DFT results

## m-ZrO₂ (111) slab in vacuum (P21/c, 6 cation layers), bare, Ti_Zr doping, 1 per 49 Å² cell, dopants in the middle of the film
r2SCAN+rVV10 results
remark: not checked against measurements
effective coordination number averaged over Ti sites: 5.7
mean Ti–ligand bond length: 2.006 Å
mean net atomic charge of Ti from Bader analysis: 2.34 e
mean Δ(bond vector) far from dopants: 0.01 Å